First-principles data

a-InGaZnO$_{4}$ obtained at a quenching rate of 3 K ps⁻¹, O atom (of a hydroxyl; neighbours Zn at 1.96 Å (which has 4 O), Zn at 2.01 Å (5 O); H at 0.968 Å; 0.97 Å from the defect) at an O vacancy holding two H (charge +2; as one H on metal and a hydroxyl; the missing O was bonded to 1 In, 1 Ga and 1 Zn; nearest metals In at 2.0 Å, Ga at 2.0 Å, Zn at 2.5 Å, Zn at 2.9 Å and Ga at 2.9 Å) by LAK on r2SCAN geometries (remark: such values missed their lab check; a learned potential made the glass) → nuclear quadrupole coupling constant C_Q of ¹⁷O -7.09 MHz, asymmetry parameter of the nuclear quadrupole interaction 0.16